DFT results

Calculations on atomic Cl coadsorbed with 14.3 preadsorbed Si atoms per nm² on Mo(110) (1.12 nm² cell) with optB88-vdW//rev-vdW-DF2 (remark: the same calculation in rev-vdW-DF2 missed its lab check on clean surfaces) yield a binding energy to the surface (negative if bound) of -3.30 eV and a ΔΔE_ads vs. clean surface (positive = weaker binding) of 1.07 eV.

Calculations on cyclo[CH(SiI3)CHCHCHCH] adsorbed on Ni/Si-terminated NiSi(010) (axes b < a < c) with rev-vdW-DF2 (remark: this method missed its lab check) yield a binding energy to the surface (negative if bound) of -2.55 eV and a formation energy w.r.t. HI(g) + SiH<sub>4</sub>(g) + CH<sub>4</sub>(g) + H<sub>2</sub>(g) of 1.26 eV.